Calculated properties

L10 NiFe (No. 123), [001] axis strained by +1.5%, remaining dimensions unchanged | DFT-PBEsol | net magnetic moment 1.64 μB/atom; vs measured: unstrained Fe0.5Ni0.5 (alloy, Fm-3m): saturation moment per atom = 1.56 μB (single crystal, 300 K, disordered, volume magnetization)
GaYN2 (No. 156) | DFT-PBE | shear modulus (Hill average) 37.55 GPa | Young's modulus (Hill average) 101.9 GPa | elastic constant C11 174.2 GPa | elastic constant C12 82.80 GPa | elastic constant C13 94.84 GPa